Computed values

the Mg-Au-Al compound Mg6AuAl2 (No. 189) was studied in r2SCAN, where its density of states at the Fermi level with spin-orbit coupling equals 0.39 per eV per atom.
Within r2SCAN, the Ti-Ta-Nb compound Ti2Ta5Nb (No. 139) is found to have a density of states at the Fermi level with spin-orbit coupling of 1.39 per eV per atom and a SOC-corrected cohesive energy of 6.60 eV/atom.
Within r2SCAN, the Nb-Bi compound Nb5Bi (No. 65) is found to have a density of states at the Fermi level with spin-orbit coupling of 0.76 per eV per atom.
Within r2SCAN, PdSbO4 (No. 65) is found to have a density of states at the Fermi level with spin-orbit coupling of 0.19 per eV per atom.